Computed values

Compound	Space group	Method	Result
Sr2AuZn3Ge4	P-4m2, No. 115	r2SCAN	average QTAIM charge of Sr 1.40 e; average QTAIM charge of Au -0.82 e; average QTAIM charge of Zn 0.06 e; average QTAIM charge of Ge -0.54 e
KNbOBr2Cl2	C2	r2SCAN+rVV10	formation enthalpy -1.9 eV atom⁻¹
C3H3O3N3	C2/c, No. 15	r2SCAN+rVV10	C 2p orbital occupancy per atom 1.8; occupied C 2p band center relative to the valence band maximum -6.43 eV; H 1s orbital occupancy per atom 0.5; occupied H 1s band center relative to the valence band maximum -7.54 eV; O 2p orbital occupancy per atom 4.7; occupied O 2p band center relative to the valence band maximum -2.44 eV
Lu3BC3	Cmcm	r2SCAN	nearest-neighbour bond length d(B–C) 1.45 Å; nearest-neighbour bond length d(Lu–C) 2.28 Å
D022-ScAl3	I4/mmm, No. 139	r2SCAN	11 component of the elastic stiffness tensor in Voigt notation 170 GPa; 12 component of the elastic stiffness tensor in Voigt notation 64.4 GPa; 13 component of the elastic stiffness tensor in Voigt notation 42.0 GPa; 33 component of the elastic stiffness tensor in Voigt notation 170 GPa; 44 component of the elastic stiffness tensor in Voigt notation 73.8 GPa; 66 component of the elastic stiffness tensor in Voigt notation 106 GPa
BaAu2Te2S6	P-1	r2SCAN+rVV10	electron effective mass me* at 20° to [1−10] 0.95 m_e; electron effective mass me* at 17° to [111] 1.8 m_e; electron effective mass me* at 14° to [110] 2.9 m_e
P	Pm, No. 6	r2SCAN + spin-orbit coupling	valence-band spin splitting 0.00 meV; CB spin splitting 1 meV
BaAgZn3	Fmm2, No. 42	r2SCAN	plasma frequency 4.34 eV; square root of the mean-square Fermi velocity 5.69 ×10⁵ m/s; λ × ρ0 17.1 ×10⁻¹⁶ Ω m²; minimum plasma energy ħω_p 3.50 eV; maximum plasma energy ħω_p 4.91 eV; electrical resistivity times electron mean free path (ρ·λ) for transport along the best axis 13.6 ×10⁻¹⁶ Ω m²
Y3MnIr8	R3m, No. 160	r2SCAN	largest sphere-integrated spin magnetisation 4.39 μ_B
La3Au8Sn3	Immm, No. 71	r2SCAN	volume-normalized absorption cross section of a small nanosphere in water (400–700 nm) 19 μm²/μm³; volume-normalized absorption cross section of a small nanosphere in water (700–1350 nm) 3.5 μm²/μm³
Mg3MnH7	P63/mmc, No. 194	r2SCAN	ΔE(VB1–VB2) 0.00 eV
C12H16AgClN4O6	P-421c, No. 114	r2SCAN+rVV10 shifted to the HSE06 gap	refractive index perpendicular to the c axis at 589 nm 1.58; n (E ∥ c, λ = 589 nm) 1.65